compound & symmetry & system & method & result \\
\hline
YNb2Ru3 & P4/mmm & (110) surface, 8.9 Å film & DFT-PBEsol & WF 4.04 eV \\
IrIn2 & I4/mcm & (100) surface, 12.8 Å film & GAM & WF 3.93 eV \\
chalcopyrite silver thioaluminate & - & Sb$_{S}$ defect, 1 in 16 & hybrid DFT (HSE06) & unit cell dimension a 5.778 Å; c-axis lattice parameter 10.48 Å; average nearest-neighbor distance at the 4-coordinate dopant site 2.656 Å; per-atom volume change ΔV/V$_{0}$ 2.385 % \\
stannite CuZn2InS4 & I-42m & - & PET-OMat-S (machine-learned potential) & volume 20.9 Å³/atom \\
Al2PAs & R-3m & (11-20) surface, 3.6 Å film & DFT (r2SCAN) & ionization potential 4.78 eV \\
orthorhombic BiMg$_{2}$O$_{6}$P & No. 63 & As$_{P}$ defect, 1 in 4 & DD-r2SCANH & calculated largest eigenvalue gap in the neighborhood of the Fermi level 6.473 eV; calculated electronic gap between occupied and empty levels 6.473 eV \\
tetragonal strontium platinum palladium phosphide Sr$_{2}$Pt$_{2}$Pd$_{2}$P$_{3}$ & No. 119 & - & r2SCAN+D3(BJ)-ATM & DOS near E$_{F}$ (about ±0.2 eV) 0.353 states/eV per atom \\
cadmium zinc sulfide CdZnS$_{2}$ & - & (110)-cut slab, about 10 Å thick ({21-30} on the underlying hexagonal axes), with Se for the outermost S & hybrid DFT (HSE06) & calculated E$_{gap}$ 2.56 eV \\
orthorhombic BrI$_{2}$Li$_{3}$(100) surface & No. 44 & 10.9 Å film & DFT-PBEsol & electron affinity 2.15 eV \\
monoclinic Ti-Mo-Al compound Ti$_{2}$Mo$_{6}$Al & No. 12 & - & DFT (LDA) & DOS near E$_{F}$ (about ±0.2 eV) 0.836 states/eV per atom \\
V3CrMoAl & I4/mmm & - & DFT-PBEsol & DOS near E$_{F}$ (about ±0.4 eV) 0.871 states/eV per atom; shear modulus (VRH average) 75.86 GPa; Young's modulus (Voigt–Reuss–Hill average) 201.7 GPa; maximum zone-centre vibrational frequency of the computational cell 369.9 cm⁻¹; enthalpy of mixing ΔH$_{mix}$ from the P4/mmm end members V$_{3}$Cr$_{2}$Al and V$_{3}$Mo$_{2}$Al 13.59 meV atom⁻¹; ν$_{VRH}$ 0.329 \\
rhombohedral Pb$_{3}$SSn$_{2}$Te$_{4}$(11$\bar{2}$0) surface & No. 160 & 4.4 Å film & hybrid DFT (HSE06) & calculated E$_{gap}$ 1.70 eV \\